HSE run on YScTl2S4 [P2/m] finished: average S-site bond length (6 nearest neighbors) = 2.952 Å